Computed values

r2SCAN predicts that platinum hopping between interstitial positions in tantalum mononitride (TaN) (space group P-6m2, #187) (remark: not checked against measurements; a lower path may be missing) has a migration barrier within the (001) plane of 3.04 eV, an upper bound on the migration barrier for three-dimensional diffusion of 4.46 eV, a highest saddle-point energy along the Pt diffusion path relative to bulk Pt of 15.15 eV and a diffusion barrier between interstitial sites, excluding paths that rest on a host atom's site of 1.67 eV. RPBE//r²SCAN+rVV10 gives initially bare 4H-SiC(11-20), after adsorbing 1.9 F per nm² (1.07 nm² cell) (remark: r2SCAN+rVV10 missed its lab check on level shifts) a surface-modification-induced change in vacuum level relative to the electrostatic potential at the slab center of 0.35 eV. transition-state theory on r²SCAN+rVV10 gives the reaction Si-C + H2S → Si-SH + H-C of one molecule with one Si-C bond in Si40O40N18C10H14 model of amorphous SiOCN with 11 at.% hydrogen (at one 1.86 Å bond picked as typical, with the attacked Si bonded to 2 O, 1 N and 1 C, and the leaving C to 2 H and 2 Si at angles of 109°, 110° and 112° to the bond) (remark: not checked against measurements; the glass is a bond-switching model; no tunnelling or back reaction) a log10(A/s⁻¹) at 900 °C (ZPE term included in A) of 11.5. RPBE//r²SCAN+rVV10 gives the ligand transfer F* + Al(CH3)3 → CH3* + AlF(CH3)2, which hands CH3 to a top Zn atom (originally bonded to 4 F and 1 O; already with 1 CH3 in place of as many F; already 4.5 Å from its original site) on fluorinated wurtzite ZnO(10-10), with 11.9 F per nm² (1.34 nm² cell) (remark: not checked against measurements; the surface is metastable, as it has a lower form) an energy of the most stable bound state found, relative to the separated reactants of -1.14 eV and a ΔE from the most strongly bound state found to the isolated products of 0.86 eV. r²SCAN+rVV10 on rescaled rev-vdW-DF2 geometries gives subsurface H_i in Pt(111) (the most weakly bound atom of an adsorbed layer of 10.6 H atoms/nm² (5 per cell), with the others left on the surface, most stable site up to 2.15 Å deep) (remark: the same calculation in rev-vdW-DF2 missed its lab check on pure metals) a relative energy vs. surface H of 0.77 eV. rev-vdW-DF2//r²SCAN+rVV10 predicts that the etch step (*O)SiF3 + HCl(g) → *OH + SiClF3(g) (HCl breaking the last Si-O back bond; once the site has reacted with 2 HF; the site also has a dative bond to *NH2) on a-Si2N2O slab carrying 1.7 NH2, 3.4 OH and 3.4 NH per nm² of surface (at the Si that starts bonded to F at 1.64, F at 1.64, F at 1.67, N at 1.75 and O at 1.77 Å, whose 1.77 Å bond breaks, 1.18 nm² cell) (remark: not checked against measurements; includes a rearrangement after desorption; its edge-sharing tetrahedra may be unusually reactive; one patch of a glass that a learned potential made; one site of one small amorphous model; the by-product is still bonded; the reference surface relaxed to a lower form; the surface is metastable, as it has a lower form) has an energy required to desorb the volatile reaction product of -0.19 eV. HSE06 gives gallium substituting for titanium (Ga_Ti) in rutile (titania) (net spin 1 μB at charge 0 and 0 μB at charge -1) (remark: depends on the cell's size) a mass-weighted displacement ΔQ between charge states 0 and -1 of 3.84 amu^½ Å and a largest shift in atomic position between the relaxed 0 and -1 charge states of 0.28 Å. optB88-vdW//rev-vdW-DF2 gives the reaction AlH2(N(CH3)3)* → AlH2* + N(CH3)3* on Al-terminated NiAl(100) (remark: the same calculation in rev-vdW-DF2 missed its lab check; only an estimate, as no saddle converged) an activation barrier relative to the adsorbed reactant of 0.88 eV. LDA predicts that strontium and titanium co-doped AlN, hexagonal BN-like polymorph with planarity enforced, 4.17% and 4.17% of cation sites respectively (stress-free, one quasi-random Al44Sr2Ti2N48 cell) (remark: not checked against measurements) has a unit-cell dimension a of 3.321 Å and a c of 4.174 Å. r2SCAN gives an argon interstitial (Ar_i) in cubic cadmium sulphide (space group F-43m, #216) a Q_Bader(Ar), q = 0 of -0.07 e. rev-vdW-DF2//r²SCAN+rVV10 predicts that the ligand transfer F* + AlCl2(CH3) → Cl* + AlFCl(CH3), which hands Cl to a top Mg atom (originally bonded to 5 F) on MgF2 (110) surface (1.58 nm² cell) (remark: not checked against measurements; the ligand ends on another atom) has a ΔEr from isolated reactants to desorbed products of 0.16 eV. ωB97M-V/SMD//B3LYP-D4 predicts that the second intermediate in the aqueous cleavage of the Si-N bond of Si(CH2SiH3)(OH)2-NHSiH3 (a cluster model of SiCN) by OH⁻ with N(CH3)4⁺ (3 further explicit waters, etchant at 1 mol/L, its parts already together, associative path; at this point: adduct) has a Wiberg index of the scissile Si–N bond to the leaving group of 0.38, an IAO partial charge of the central Si of 1.75 e and a leaving N atom charge (IAO) of -0.95 e. PBEsol predicts that a lanthanum interstitial (La_i) in zinc-blende ZnS (space group F-43m, #216) (in the lowest form on its migration path) (remark: not checked against measurements) has a lowest eigenvalue of the elastic dipole tensor in charge state +3, with the Fermi level at the VBM (positive for lattice expansion) of 13.3 eV, an elastic dipole tensor, middle principal component, q = +3, EF at VBM, positive if the defect expands the lattice of 25.5 eV and an elastic dipole tensor, max. principal value (q = +3, EF at VBM, > 0 for expansion) of 25.6 eV. PBEsol predicts that polar orthorhombic (Pca21) ZrO2 with La on 6.25% of the cation sites and Nb on 6.25% of the cation sites ((001) film at -2% biaxial strain, one quasi-random Zr28La2Nb2O64 cell, uniform polarization reversal through the tetragonal structure) (remark: the same calculation in r2SCAN+rVV10 missed its lab check; real films switch at far lower fields) has an Ec,int from the path's maximum slope, forward direction of 7.2 MV/cm and a backward-switching intrinsic Ec, from the steepest gradient of the energy–polarization path of 7.4 MV/cm. optB86b-vdW on r²SCAN geometries gives molybdenum hopping between interstitial positions in zirconium monocarbide (ZrC) (space group Fm-3m, #225) (remark: not checked against measurements) a migration barrier in all three dimensions of 0.71 eV and a highest saddle-point energy along the Mo diffusion path relative to bulk Mo of 9.32 eV. r²SCAN molecular dynamics predicts that a primary O recoil in hafnia (HfO2) (monoclinic baddeleyite structure, axes a < b < c, β = 99°, bonded to 3 Hf, 192-atom cell at 0 K, kicked about 3° off [100], 34° from pointing at a bonded neighbour, on a line that passes 1.1 Å from the O atom 2.8 Å ahead, one trajectory after a recoil of 27.1 eV) has a PKA displacement magnitude Δr(t = 27.69 fs) of 3.30 Å, a PKA displacement magnitude Δr(t = 42.15 fs) of 3.81 Å, a PKA displacement magnitude Δr(t = 62.41 fs) of 4.11 Å, a PKA displacement magnitude Δr(t = 93.14 fs) of 4.03 Å, a PKA displacement magnitude Δr(t = 138.98 fs) of 4.12 Å and a PKA displacement magnitude Δr(t = 208.72 fs) of 4.65 Å. transition-state theory on r²SCAN+rVV10 with PBEsol's prefactor gives Mn_1 on Rh(110) (remark: this method missed its lab check on barriers; the slab's magnetism may be an artefact; the prefactor is assumed, and may be tenfold off) a kex per path, adatom ↔ surface atom (T = 25 °C) of 20 s⁻¹, a kex per path, adatom ↔ surface atom (T = 100 °C) of 3300 s⁻¹, a kex per path, adatom ↔ surface atom (T = 250 °C) of 1.1e+06 s⁻¹ and a kex per path, adatom ↔ surface atom (T = 400 °C) of 2.9e+07 s⁻¹. binary-encounter-Bethe (BEB) theory on G0W0 levels//ωB97X-D3(BJ) predicts that gaseous RuCp2 (name: bis(cyclopentadienyl)ruthenium) (remark: not checked against measurements) has a rate coefficient for ionization by electron impact (Maxwell–Boltzmann distribution, k_BT_e = 2 eV) of 2.2e-15 m³/s, a rate coefficient for ionization by electron impact (Maxwell–Boltzmann distribution, k_BT_e = 3 eV) of 1.2e-14 m³/s, a rate coefficient for ionization by electron impact (Maxwell–Boltzmann distribution, k_BT_e = 5 eV) of 6e-14 m³/s and a rate coefficient for ionization by electron impact (Maxwell–Boltzmann distribution, k_BT_e = 10 eV) of 2.6e-13 m³/s. PBEsol on r²SCAN geometries gives iridium impurity atoms dissolved in dinickel silicide (Ni2Si) (space group Pnma, #62) (rich limits set by the pure elements or spontaneous vacancies, ignoring other compounds) (remark: not checked against measurements; the whole cell distorts, so it may depend on the cell's size; this route is in doubt) an equilibrium Ea for interstitial diffusion from the ground-state site, Ni-rich of 4.89 eV and an equilibrium Ea for interstitial diffusion from the ground-state site, Si-rich of 5.83 eV. HSE06 ΔSCF on r²SCAN geometries predicts that a vacancy of Te next to a vacancy of Te in zinc-blende CdTe (space group F-43m) (charge 0, atom: Cd with 1 Cd at 2.75 Å and 2 Te at 2.99 Å, part of the defect) (remark: such values missed their lab check, which had only other elements) has a ΔBE(Cd 3d) vs. defect-free bulk of -0.11 eV. optB88-vdW//rev-vdW-DF2 gives adsorbed CN on CoAl(110) (mixed Al/Co termination, AlCl precoverage 6.6 nm⁻²) (0.91 nm² cell) (remark: the same calculation in rev-vdW-DF2 missed its lab check on clean surfaces; an adsorbed state may be short-lived) a ΔE_form with CH4, NH3 and H2 gases as the energy reference of 1.81 eV and an adsorption energy difference from the bare surface (positive if weaker) of 0.23 eV. LC-ωPBE-D3(BJ)/SMD//B3LYP-D4 with no outer waters predicts that the aqueous conversion of [Hf(C5H9NO2)(OH)4(H2O)] (octahedral, singlet, ligand bound by 1 carboxyl O, protonated at amine N) to [Hf(C5H8NO2)(OH)3(H2O)] (octahedral, singlet, ligand bound by 1 amine N and 1 carboxyl O) (balanced by liquid water; ligand, in any protonation state: L-prolinate) (remark: not checked against measurements) has a standard Gibbs free energy change at 25 °C of -16.3 kJ mol⁻¹. PBEsol ΔSCF on r²SCAN+rVV10 geometries predicts that a C atom (in C4H10BO2; bonded to 3 H and C; one of 2 alike) of the adsorbed product of the step O-H* + B(OEt)3 → O-B(OEt)2* + EtOH on α-cristobalite SiO2(101) with 4.9 single silanols per nm² (coverage 0.61 per nm²) (remark: its lab check passed, but had no case like this; the product may have lower forms) has a C 1s BE (vs. E_vac of the adsorbate-free surface, one-point calibration to experiment) of 290.28 eV. r2SCAN predicts that interstitial O near the interface of SiO2 on the polar faces of GaN (6.2 Å into the amorphous SiO2 from interface 1, the Ga face, (0001), of GaN against SiO2, bonded to 1 O + 1 Si at charge +1, bonded to 1 Ga + 1 Si at charge -2) (remark: one site in one model; its depth differs with its charge; the same calculation in HSE06 missed its lab check) has a 0/-1 trap level above the GaN valence band edge of 0.40 eV and a -1/-2 trap level above the GaN valence band edge of 2.11 eV. B3LYP-D4/C-PCM with 12 explicit outer waters predicts that the aqueous [Co(C7H3NO4)(H2O)3] complex (octahedral, quartet, ligand bound by 2 carboxyl O and 1 ring N; ligand, in any protonation state: dipicolinate) has an avg. d(Co–N_ring) of 2.045 Å, an average Co–O(carboxyl) bond length of 2.152 Å, an average Co–Ow bond distance of 2.148 Å, a nHB donated to outer-shell waters of 6 and a number of H-bonds accepted by the solute from the outer waters of 7. ωB97X-D3(BJ) gives the reaction of InCl2I with HI to form InClI2 and HCl in the gas phase a molar activation entropy from infinitely separated reactants along the singlet reaction path at 1 bar and 298 K of -143.8 J/(mol K) and a ZPE correction to the singlet barrier height measured from the isolated reactants of -1.8 kJ mol⁻¹. HSE06 gives phosphorus substituting for oxygen (P_O) in bixbyite indium(III) oxide (space group Ia-3, #206) (charge +2, spin 1/2, about C1 symmetry, nucleus: P with 1 O at 1.61 Å and 3 In at 2.36 to 2.74 Å, part of the defect and with the most spin) (remark: this charge is never the stable one; the isotropic part lacks core polarization) an isotropic ³¹P hyperfine coupling constant of 86.4 MHz and a ³¹P anisotropic hyperfine coupling constant b (A∥ = a + 2b) of 224 MHz. PBEsol predicts that Au_5/RuAl(110) (clean surface) (lowest flat-lying form) has a closest Au···Au contact within the cluster of 2.77 Å, a shortest adsorbate–Al(surface) distance of 2.53 Å, a total Bader charge of the cluster of -2.30 e, a net Hirshfeld spin moment of the cluster of 0.0 Bohr magnetons and a cluster–support adhesion energy, E_adh (gas-phase cluster fixed in the adsorbed geometry as reference, positive for binding) of 10.85 eV. DD-RSH-CAM predicts that Si on As's site in Ga7AlAs8 (space group F-43m) (an ordered alloy, on the 16e site with 4 Ga neighbours at a mean 2.46 Å) (remark: spin-orbit coupling matters here, and is left out; may be too deep; this method missed its lab check) has an acceptor level (-/0) above Ev of 0.20 eV and an acceptor level (-/0) below Ec of 1.51 eV. HSE06 predicts that silver substituting for silicon (Ag_Si) in beta-silicon nitride (charge +1, spin 2, about Cs symmetry, nucleus: Ag with 4 N at 2.02 to 2.05 Å, part of the defect, 2.03 Å from the atom with the most spin) (remark: the ground state is unsure) has an atomic spin population (Voronoi partitioning) of 0.624 electrons, a l = 0 projected spin population in the atom's PAW sphere of -0.014 electrons, a p-projected spin magnetization within the atom's PAW sphere of 0.028 electrons, a d contribution to the site's PAW-sphere spin magnetisation of 0.577 electrons and a f-electron spin density integrated over the atomic PAW sphere of 0.003 electrons. HISS gives C on O's site with added H near the interface of amorphous Al2O3 on β-Ga2O3(-201) (0.8 Å into the β-Ga2O3 from interface 1) (remark: one site in one model; the passivant doesn't stay bonded at the defect; not checked against measurements) an E_bind of H (isolated-atom reference, positive = stable against loss of the atom), same charge +1 with and without the atom of 3.88 eV. RPBE//r²SCAN+rVV10 predicts that the reaction Al(CH3)3(g) → Al(CH3)2* + CH3* (dissociative adsorption; Al(CH3)2 goes to the N atom and CH3 to the Ga atom) at two top atoms that face each other across a trough (bare Ga and bare N) on clean GaN(10-10) (1.32 nm² cell) (remark: r2SCAN+rVV10 missed its lab check on barriers) has an Ea from the adsorbed state of 0.00 eV, a TS energy vs. separated reactants of -0.62 eV and a reverse activation energy of 0.50 eV.